Computed values

Compound	Symmetry	System	Functional	Remark	Substitution energy [eV]
orthorhombic BaCaGe	Pnma	Na<sub>Ca</sub> defect, 1 in 8	LDA	doubtful: it includes the strain energy of another functional's geometry	1.10
Y2CoAg	P4/mmm	Ni substituting for Co, 1 in 8	BEEF-vdW	doubtful: it includes the strain energy of another functional's geometry	-0.30
rhombohedral Y<sub>3</sub>ScO<sub>6</sub>	R-3	P<sub>O</sub> defect (site 2 of 2), 1 in 24	MACE-MPA-0 (machine-learned potential)	-	6.76
HfZr2TiTe8	P2/m	Br substituting for Te (next to 1 Ti and 2 Zr), 1 in 16	MACE-MPA-0 (machine-learned potential)	doubtful: it includes the strain energy of another functional's geometry	-0.82
tetragonal MgHf<sub>2</sub>Zr	P4mm	Zn<sub>Mg</sub> defect, 1 in 9	PET-OMAD-S (machine-learned potential)	-	-0.26
orthorhombic Cu<sub>2</sub>MnSiSe<sub>4</sub>	Pmn2<sub>1</sub>	Bi<sub>Si</sub> defect, 1 in 4	HSE06	doubtful: it includes the strain energy of another functional's geometry	1.81
AgInZrTe3	P-1	S substituting for Te (3-fold site), 1 in 18	PET-OMat-S (machine-learned potential)	-	-0.60
cubic Sc<sub>2</sub>IrCu	Fm-3m	Zr<sub>Sc</sub> defect, 1 in 16	PBEsol	-	0.28
tetragonal CaMgNiGe<sub>2</sub>	I-4m2	Sc<sub>Ca</sub> defect, 1 in 5	HSE06	-	-0.38
corundum-type In<sub>2</sub>O<sub>3</sub>	R-3c	Ca<sub>In</sub> defect, 1 in 16	r²SCAN+rVV10	-	-0.47
rhombohedral La<sub>3</sub>Pt<sub>4</sub>	R-3	Pd<sub>Pt</sub> defect (site 2 of 3), 1 in 16	PBEsol	-	0.41
L12 TaCo<sub>3</sub>	-	Sr<sub>Ta</sub> defect, 1 in 8	r²SCAN	-	5.54
Mg2LaTaN4	Pmn21	As substituting for N (site 1 of 3), 1 in 16	HSE06	-	1.41
Rb2MgCdF6	P4/mmm	Cl substituting for F (next to 2 Cd), 1 in 18	r²SCAN	-	2.59
C15 TaV2	Fd-3m	Ti substituting for V, 1 in 16	PBEsol	-	0.61
NbTi2Si2C5	P3m1	Ge substituting for C (next to 3 Si and 1 Ti), 1 in 15	LDA	doubtful: it includes the strain energy of another functional's geometry	1.48
rhombohedral La<sub>8</sub>As<sub>3</sub>PS<sub>4</sub>	R-3m	Se<sub>S</sub> defect (site 2 of 2), 1 in 8	r²SCAN	-	0.36
rhombohedral Zr<sub>2</sub>Nb<sub>3</sub>Fe	R-3m	Mo<sub>Fe</sub> defect, 1 in 4	mBEEF	doubtful: it includes the strain energy of another functional's geometry	-0.17
Ti4VN4	I4/m	Mo substituting for V, 1 in 4	MACE-MPA-0 (machine-learned potential)	-	0.76
triclinic Ba<sub>2</sub>Mg<sub>2</sub>Ga	P-1	Cd<sub>Ga</sub> defect, 1 in 6	r²SCAN+SOC	doubtful: it includes the strain energy of another functional's geometry	0.33
hexagonal Pt<sub>2</sub>B	P6<sub>3</sub>/mmc	Fe<sub>Pt</sub> defect, 1 in 16	PBEsol	-	0.46
α-WC	-	La<sub>W</sub> defect, 1 in 18	r²SCAN	doubtful	7.02
hexagonal ordered InSe<sub>0.5</sub>S<sub>0.5</sub>	P6<sub>3</sub>mc	Sn<sub>In</sub> defect (site 1 of 4), 1 in 24	r²SCAN+D3(BJ)	-	1.56
tetragonal In<sub>3</sub>Ga<sub>2</sub>AlSb<sub>6</sub>	P-4m2	Cd<sub>Ga</sub> defect, 1 in 4	HSE06	doubtful: it includes the strain energy of another functional's geometry	0.79